1. polar orthorhombic (Pca21) ZrO2 with Mg on 3.12% of the cation sites and compensating vacancies on 1.56% of the O sites, (111) film at 0% biaxial strain, one quasi-random Zr31MgO63 cell, lowest unconstrained path found for polarization reversal in 32 formula units: DFT (LDA) (remark: not checked against measurements; its saddle is one of uniform reversal) switching barrier 22.9 meV per formula unit
2. CH2CHCH2 adsorbed on the Al/Ir termination of IrAl(110): rev-vdW-DF2 (remark: this method missed its lab check) formation energy (against CH4(g) and H2(g)) 1.93 eV
3. Σ21 (541)[-111] symmetric tilt grain boundary in bcc Ta: DFT (r2SCAN) shortest Ta-Ta distance 2.61 Å
4. OH-terminated amorphous SiO2 (4.1 OH nm⁻²), MoOCl4 adsorbed on a full inhibitor layer of bis(dimethylamino)dimethylsilane (bound by SiMe2(NMe2)2 + H* → SiC4H12N* + C2H7N; 2.1 per nm²), cell footprint 1.45 nm²: optB88-vdW//r2SCAN+rVV10 (remark: not checked against measurements; one patch of a glass that a learned potential made; the adsorbed precursor is ionized, so this holds only at about one per cell; the slab has a lower form) molecular adsorption energy (negative if bound) -1.06 eV
5. substitutional Ni on Al sites at the NiAl(110)/3C-SiC(111) interface (Si-terminated SiC), preferred site, one antisite defect in every 1.16 nm², 10:14 surface cells coincident, 10.9° twist, SiC lattice strained by 1.4% and -0.6%: DFT (r2SCAN) (remark: an idealized interface, with no sites tried inside the SiC) Voronoi volume of the Ni antisite atom 12.8 Å³
6. Al3Sc(111) slab with one Ir atom substituted at the Sc site 4.9 Å below its Al/Sc-terminated surface: rev-vdW-DF2 height of Ir above the clean surface's top atoms -4.49 Å, displacement of Ir from the lattice site 0.71 Å, distance from Ir to the nearest Al 2.51 Å, Bader charge of Ir -3.21 e, largest displacement of a host atom 0.19 Å
7. polar orthorhombic (Pca21) HfO2 with Sr on 3.12% of the cation sites and compensating vacancies on 1.56% of the O sites, (111) film at +2% biaxial strain, one quasi-random Hf31SrO63 cell: DFT (PBEsol) (remark: not checked against measurements) lattice constant a 5.286 Å, lattice constant b 5.065 Å, lattice constant c 5.097 Å
8. the aqueous cleavage of the Si-C bond of Si(NH2)3-CH2SiH3 (a cluster model of SiCN) by HF2⁻, 3 further explicit waters, etchant at 1 mol/L, associative path: LC-ωPBE-D3(BJ)/SMD//B3LYP-D4 (remark: this method missed its lab check) Gibbs energy of the reactant complex relative to the separated reactants (25 °C) 14.1 kJ/mol, Gibbs energy of the first transition state relative to the separated reactants (Si-F forms, 25 °C) 29.1 kJ/mol, Gibbs energy of the first intermediate relative to the separated reactants (adduct, 25 °C) -13.4 kJ/mol, Gibbs energy of the second transition state relative to the separated reactants (Si-O forms and H transfer, 25 °C) 73.8 kJ/mol, Gibbs energy of the second intermediate relative to the separated reactants (adduct, 25 °C) -0.6 kJ/mol, Gibbs energy of the third transition state relative to the separated reactants (Si-C breaks and H transfer, 25 °C) 103.6 kJ/mol
9. amorphous indium gallium zinc oxide with an atomic ratio of In:Ga:Zn = 1:1:2, O atom (bonded to 1 In and 2 Ga at 1.82 to 2.27 Å), defect-free quenched configuration #5: LAK on r2SCAN geometries (remark: such values missed their lab check; a learned potential made the glass) quadrupole coupling C_Q of ¹⁷O 3.72 MHz
10. bixbyite indium oxide, Cu at the In position, charge +1, spin 3/2, on the In site with 6 O at a mean 2.18 Å, about C1 symmetry, nucleus: O with 1 Cu at 2.08 Å and 3 In at 2.16 to 2.22 Å, 2.08 Å from the atom with the most spin: DD-PBE0 on HSE06 geometries (remark: the ground state is unsure) isotropic ¹⁷O hyperfine coupling a -14.1 MHz, axial ¹⁷O hyperfine coupling b (A∥ = a + 2b) -8.87 MHz, quadrupole coupling eQVzz/h of ¹⁷O -2.92 MHz, net spin on the atom (in its Voronoi cell) 0.152 electrons
11. Br⁻ formation from gas-phase AlBr2I⁻ by neutral loss of AlBrI: ωB97M-V//ωB97X-D3(BJ) (remark: not checked against measurements) dissociation energy at 0 K 2.43 eV
12. perovskite SrTiO3 with 1 Ti replaced by Hf in a supercell of 4 formula units, fully strained epitaxial (001) film on SrMoO3, P1 phase: r2SCAN+rVV10 (remark: not checked against measurements; for one orientation of the dopants) strain energy relative to the stress-free cell 7.0 meV per formula unit, mean in-plane stress (positive if tensile) 1.9 GPa, imposed biaxial strain (positive if tensile) 0.39 %
13. Ta solute at the (10-12)[1-210] STGB in hcp Ru, solute coverage 1.46 atoms/nm²: DFT (PBEsol) (remark: the same calculation in r2SCAN missed its lab check) segregation energy from its most stable site in bulk Ru (negative if bound) (most stable site) -0.56 eV
14. gaseous TeO2Br, name: bromodioxotellurium: PBE0-D3(BJ)//ωB97X-D3(BJ) (remark: not checked against measurements) vertical ionization energy 10.56 eV, adiabatic ionization energy (the cation is rearranged) 9.47 eV, vertical electron affinity 3.95 eV, adiabatic electron affinity 4.27 eV, anion vertical detachment energy 4.44 eV
15. amorphous indium gallium zinc oxide with an atomic ratio of In:Ga:Zn = 2:3:1, O atom (bonded to 2 Ga and 1 Zn at 1.87 to 1.99 Å), defect-free quenched configuration #2: r2SCAN with semicore states (remark: such values missed their lab check; a learned potential made the glass) quadrupole coupling C_Q of ¹⁷O -2.62 MHz
16. amorphous In-Ga-Zn oxide (In:Ga:Zn = 1:1:4), O atom (bonded to 2 Ga and 1 Zn; 4.00 Å from the defect) at an O vacancy holding two H (charge 0; as two H on metals; the missing O was bonded to 4 Zn; nearest metals Zn at 1.9 Å, Zn at 2.0 Å, Zn at 2.1 Å, Zn at 2.1 Å and Zn at 3.7 Å): HSE06 on r2SCAN geometries (remark: such values missed their lab check; a learned potential made the glass; includes a lasting rearrangement of the glass) quadrupole coupling C_Q of ¹⁷O 5.31 MHz
17. bare Mo(110) surface, reaction Mo(NtBu)2(NMe2)2 → Mo(NtBu)2(NMe2)* + NMe2* (Mo(NtBu)2(NMe2)2 = bis(tert-butylimido)bis(dimethylamido)molybdenum), cell footprint 1.54 nm²: rev-vdW-DF2//r2SCAN+rVV10 (remark: r2SCAN+rVV10 missed its lab check on barriers) activation barrier (from the adsorbed state) 0.64 eV, transition-state energy (relative to the separated reactants) -4.02 eV
18. gas-phase ligand-exchange reaction SiF4 + Zn(C2H5)2 → SiF3CH2CH3 + Zn(C2H5)F: transition-state theory with Eckart tunneling on PW6B95-D3(BJ)//ωB97X-D3(BJ) (remark: not checked against measurements) log10 of the rate constant in cm³ molecule⁻¹ s⁻¹ (100 °C, high-pressure limit) -25.0, log10 of the rate constant in cm³ molecule⁻¹ s⁻¹ (200 °C, high-pressure limit) -22.8, log10 of the rate constant in cm³ molecule⁻¹ s⁻¹ (300 °C, high-pressure limit) -21.4, log10 of the rate constant in cm³ molecule⁻¹ s⁻¹ (400 °C, high-pressure limit) -20.4
19. polar dissociation of an isolated RuH(PF3)2 molecule to Ru(PF3)2⁺ and H⁻ by electron impact: PBE0-D3(BJ)//ωB97X-D3(BJ) (remark: not checked against measurements) thermochemical threshold energy at 0 K 9.30 eV
20. wurtzite AlN co-doped with Ca (16.7% of cation sites) and Si (16.7% of cation sites), (0001)-oriented film at +2% biaxial strain, single Al32Ca8Si8N48 special quasirandom structure: r2SCAN+rVV10 (remark: not checked against measurements) lattice constant a 3.244 Å, lattice constant c 5.006 Å
21. organosilicate glass (SiCOH) with CH2 as a quarter of its bridges (modelled as Si32C16O48H32), one Xe atom, at one cell's bottleneck, in a ring of 8 Si, 2 C and 6 O atoms, centred 1.61 Å from the nearest atom of the undisturbed glass, closest contact Xe to O 2.93 Å: transition-state theory on r2SCAN+rVV10 (remark: not checked against measurements; the glass is a bond-switching model; uncertain by an order of magnitude or more; a real film may be far more permeable) log10 of the permeability in mol/(m s Pa) (that cell's, dilute gas, 200 °C) -29.4, log10 of the permeability in mol/(m s Pa) (that cell's, dilute gas, 400 °C) -24.9
22. LuZn2 [Imma, orthorhombic], r²SCAN geometry, a < b < c setting: hybrid DFT (HSE06) product ρλ of resistivity and mean free path (constant mean free path, along a) 12.0 ×10⁻¹⁶ Ω m², product ρλ of resistivity and mean free path (constant mean free path, along b) 13.4 ×10⁻¹⁶ Ω m², product ρλ of resistivity and mean free path (constant mean free path, along c) 18.4 ×10⁻¹⁶ Ω m², product ρλ of resistivity and mean free path (constant mean free path, from the conductivity's mean over directions) 14.2 ×10⁻¹⁶ Ω m²
23. bare β-Si3N4(0001), reaction Si2Cl6 → SiCl3* + SiCl3* (dissociative adsorption; SiCl3 = trichlorosilyl), 1.50 nm² cell: RPBE//r2SCAN+rVV10 (remark: r2SCAN+rVV10 missed its lab check on barriers; other bonds change too) reverse barrier 2.86 eV
24. free-standing (010) slab of polar orthorhombic (Pca21) Hf0.5Zr0.5O2 with 2 cation layers, spontaneous polarization along c, Hf/Zr/Hf/Zr plane sequence, bare slab: one-shot HSE06 on r2SCAN+rVV10 orbitals and geometries (remark: not checked against measurements; the film left that phase as it relaxed, and what it became depends on the search; the k-mesh can miss a band edge) ionisation energy (mean of both faces) 8.43 eV, electron affinity (mean of both faces) 3.28 eV, calculated band gap (counting any surface states) 5.15 eV